First-principles data

At the r²SCAN level, the Si_{In} defect in tetragonal ordered In0.5Al0.5P [P-4m2] shows a distance from the Si atom to its nearest neighbour, P (charge +1) of 2.30 Å and a displacement of the Si atom from the lattice site (charge +1) of 0.01 Å.